DFT results

With HSE06 (relaxed in HSE06), we obtain for an interstitial N2 molecule in amorphous Ga-Zn oxide (Ga:Zn = 1:2) (remark: a learned potential made the glass; not checked against measurements; a lower hop is often missed; one hop doesn't show how mobile it is) a site-to-site standard deviation of the lowest activation energy for a single N2 hop (sites beside voids, charge 0) of 0.45 eV.